Computed values

formula	system	method	remark	result
neutral Si–O bond hydrolysis in Si(OH)F2–OSi(OH)3 (SiO2 cluster model) in water	+3 explicit H2O, pure H2O, associative	PBE0-D3(BJ)/SMD//B3LYP-D4	this method missed its lab check	G_rel of the 3rd intermediate (adduct, T = 25 °C, zero at isolated reactants) 33.3 kJ mol⁻¹; fourth transition-state free energy with respect to infinitely separated reactants (silicon–oxygen bond cleavage, 25 °C) 38.9 kJ mol⁻¹; product-complex free energy at 25 °C, referenced to the free reactants 5.8 kJ mol⁻¹
neutral Si–N bond hydrolysis in Si(NH2)3–NHSi(CH3)3 (SiCN cluster model) in water	+3 explicit H2O, pure H2O, associative	ωB97M-V/SMD//B3LYP-D4	this method missed its lab check	G_rel of the 3rd intermediate (adduct, T = 25 °C, zero at isolated reactants) 9.9 kJ mol⁻¹; fourth transition-state free energy with respect to infinitely separated reactants (silicon–nitrogen bond cleavage, 25 °C) 16.2 kJ mol⁻¹; product-complex free energy at 25 °C, referenced to the free reactants -39.7 kJ mol⁻¹
aqueous SiF3-OPO(OH)2 + HF2⁻ reaction (Si–O cleavage, cluster model of phosphosilicate glass)	explicit solvation by 3 further H2O, 1 mol dm⁻³ etchant, by an associative mechanism	ωB97M-V/C-PCM//B3LYP-D4	this method missed its lab check	G_rel of the 3rd intermediate (adduct, T = 25 °C, zero at isolated reactants) -81.2 kJ mol⁻¹; ΔG‡ of TS4 measured from the separated reactants at 25 °C (Si–O scission and H transfer) -51.7 kJ mol⁻¹; G(INT4, adduct) − G(separated reactants) at 25 °C -75.7 kJ mol⁻¹; Gibbs energy of the fifth transition state relative to the separated reactants (Si-F forms and H transfer, 25 °C) -46.5 kJ/mol; relative free energy ΔG of the adduct IM5 at 25 °C (separated reactants taken as zero) -101.7 kJ mol⁻¹; Gibbs free energy of TS6 (Si-O bond cleavage) relative to the separated reactants at 25 °C -77.3 kJ mol⁻¹
reaction in water of the HF2⁻ anion with the silicon nitride model compound Si(NH2)2F-NHSiH3 to break the Si–N bond	explicit solvation by 2 further H2O, 1 mol dm⁻³ etchant, by an associative mechanism	ωB97M-V/C-PCM//B3LYP-D4	this method missed its lab check	G_rel of the 3rd intermediate (adduct, T = 25 °C, zero at isolated reactants) -11.8 kJ mol⁻¹; G(INT4, adduct) − G(separated reactants) at 25 °C 21.4 kJ mol⁻¹; Gibbs energy of the hydrogen-transfer transition state TS5 referenced to infinitely separated reactants at 25 °C 27.5 kJ mol⁻¹; relative free energy ΔG of the adduct IM5 at 25 °C (separated reactants taken as zero) 22.1 kJ mol⁻¹; Gibbs free energy of TS6 (Si-N bond cleavage) relative to the separated reactants at 25 °C 21.0 kJ mol⁻¹; product-complex free energy at 25 °C, referenced to the free reactants -45.9 kJ mol⁻¹
aqueous scission of the silicon–oxygen bond in SiF3-OSi(OH)3 (a molecular model for SiO2) by HF in the presence of H3O⁺	3 more waters included explicitly, 1 mol dm⁻³ etchant with its components already associated, proceeds associatively	ωB97M-V/SMD//B3LYP-D4	this method missed its lab check	G_rel of the 3rd intermediate (adduct, T = 25 °C, zero at isolated reactants) 16.1 kJ mol⁻¹; fourth transition-state free energy with respect to infinitely separated reactants (silicon–oxygen bond cleavage, 25 °C) 37.0 kJ mol⁻¹; product-complex free energy at 25 °C, referenced to the free reactants 24.4 kJ mol⁻¹
the aqueous cleavage of the Si-O bond of Si(NHSiH3)(OSiH3)(OH)-OSiH3 (a cluster model of silicon oxynitride) by water (helped by H3PO4)	3 further explicit waters, etchant at 1 mol/L, associative path	PBE0-D3(BJ)/SMD//B3LYP-D4	this method missed its lab check	G_rel of the 3rd intermediate (adduct, T = 25 °C, zero at isolated reactants) 78.4 kJ mol⁻¹; fourth transition-state free energy with respect to infinitely separated reactants (silicon–oxygen bond cleavage, 25 °C) 80.2 kJ mol⁻¹; product-complex free energy at 25 °C, referenced to the free reactants 28.8 kJ mol⁻¹
F⁻-induced Si–N bond scission in Si(NH2)2F-NHSiH3 (a cluster representing silicon nitride) in water	explicit solvation by 3 further H2O, 1 mol dm⁻³ etchant, by an associative mechanism	DLPNO-CCSD(T)/CBS//B3LYP-D4 plus ωB97M-V/SMD solvation	this method missed its lab check	G_rel of the 3rd intermediate (adduct, T = 25 °C, zero at isolated reactants) 36.5 kJ mol⁻¹; Gibbs free energy of the fourth transition state (H transfer) relative to the separated reactants at 25 °C 57.3 kJ mol⁻¹; G(INT4, adduct) − G(separated reactants) at 25 °C 55.5 kJ mol⁻¹; ΔG(TS5, Si-N breaking) at 25 °C relative to separated reactants 68.3 kJ mol⁻¹; product-complex free energy at 25 °C, referenced to the free reactants -10.0 kJ mol⁻¹
the aqueous cleavage of the Y-O bond of YCl2(H2O)-OY(OH)2(H2O) (a cluster model of Y2O3) by HF2⁻	3 further explicit waters, etchant at 1 mol/L, a path on which the metal first binds the new group	ωB97M-V/C-PCM//B3LYP-D4	this method missed its lab check; includes the metal's uptake of water; the metal may hold too few waters; forms with a further bridge, which can be much lower, were left out	free-energy change from the separated reactants to the third intermediate at 25 °C (scissile bond intact, incoming non-water group coordinated to the metal) -199.4 kJ mol⁻¹; fourth transition-state free energy with respect to infinitely separated reactants (yttrium–oxygen bond cleavage, 25 °C) -189.2 kJ mol⁻¹; product-complex free energy at 25 °C, referenced to the free reactants -183.4 kJ mol⁻¹